Formula; Symmetry; Functional; Remark; Electronic DOS in a window of about ±0.4 eV centered on the Fermi energy [states/eV per atom]
Ca₃NbO₄; No. 221; DFT (PBE); doubtful; 0.384
Al₃B₅As₈; No. 8; PBEsol+SOC; -; 0.102